Computed values

- BaPAs (P21/m, No. 11): r2SCAN meta-GGA mean distance between the phosphorus site and the 2 closest atoms 2.309 Å
- SrP2 (P21/m, No. 11): DFT (PBEsol) mean distance between the phosphorus site and the 2 closest atoms 2.282 Å
- ScPS2 (C2/c, No. 15): r2SCAN meta-GGA mean distance between the phosphorus site and the 2 closest atoms 2.180 Å